Task: estimate the PBEsol+SOC result for an atomically thin sheet of niobium ditelluride (biaxially strained in plane by +1.2%).
Answer: E_vac − EF 5.1 eV

Task: estimate the SCAN result for an atomically thin sheet of SnGeBi₄Se₈ (biaxially strained in plane by +1.2%) (remark: doubtful: the k-mesh, or the interpolation on it, may be too coarse).
Answer: E_vac − EF 5.8 eV